Simulation summary

LaRhIn (P-62m), (10-10) surface by r²SCAN -> surface energy σ 1.06 J/m²
(10-2) monoclinic GdNa3Br6 surface (P2_1/c, #14) by r2SCAN+rVV10 -> surface energy σ 0.27 J/m²